Crystal, Space group, Theory, Result
NaCdInBi2(310) surface, #10, r²SCAN+rVV10, WF 3.94 eV
CoPd5Pb2Bi2Se4, #5, PBEsol, ΔH_f -0.34 eV per atom
Cs2LaF5, Cmcm, PBE0, magnetization M 0.00 Bohr magnetons per atom
Ca3O2, P4/nmm, r2SCAN, ΔH_f -2.53 eV per atom
AgCu2AsS4, #121, HSE06, calculated electronic band gap 1.23 eV
Na4Li7Cu3SnTe9, #20, HSEsol, volume per atom 24.3 Å3/atom
Ba2PdO3, #71, r2SCAN, magnetization M 0.00 Bohr magnetons per atom
HfWO5, #2, r²SCAN+rVV10, magnetization M 0.00 Bohr magnetons per atom
Na2PdTe2, Cmc21, r²SCAN+rVV10, calculated electronic band gap 0.66 eV
CoSn2O6, #4, r²SCAN+U+rVV10, calculated minimum vertical gap between the valence and conduction bands 0.89 eV
ThMn4Al8, #139, r2SCAN, magnetization μ_0M (r2SCAN) 0.00 T
TiMo6Mn(21-31) surface, #166, PBEsol, γ_surf 3.18 J/m2
Ti4CO4, #12, r2SCAN, volume per atom 10.5 Å3/atom
HgSnBi2, #166, r²SCAN+rVV10, volume per atom 29.7 Å3/atom
MgMn2N2, #12, r2SCAN, density 5.14 g/cm³; energy above the convex hull of competing phases -6 meV per atom; cohesive energy 4.25 eV per atom; N(E_F) 0.23 per eV per atom
TiW2B4, Immm, r2SCAN, G-modulus 234 GPa; Young's modulus 566 GPa